Simulation summary

HSE06 predicts that interstitial-type H defect near the interface of a monoclinic HfO2(001) layer on non-crystalline SiO2 (0.5 Å into the amorphous SiO2 from interface 2, bonded to 1 O at charge +1, bonded to 2 Hf at charge -1) (remark: one site in one model; a metastable level; the H stays a proton, with its electrons on the stack's own atoms; this method missed its lab check; includes rebonding) has a vertical level above valence band of monoclinic HfO2 (charge -1 to 0) of 0.52 eV, a relaxation energy after the vertical transition (charge -1 to 0) of 2.81 eV and a mass-weighted displacement ΔQ between the charge states (0/-1) of 7.7 amu^½ Å.